First-principles data

Compound; Symmetry; Functional; V_zz(Gd) [×10²¹ V/m²]; EFG asymmetry parameter η at the Gd site; Unsigned quadrupole coupling constant (QCC) of Gd [MHz]; Highest ν_NQR(Gd) [MHz]; V_zz(Mo) [×10²¹ V/m²]; EFG asymmetry parameter η at the Mo site
Gd6MoO12; R-3; DFT-r2SCAN; -25.5; 0.40; 785; 403; 6.09; 0.00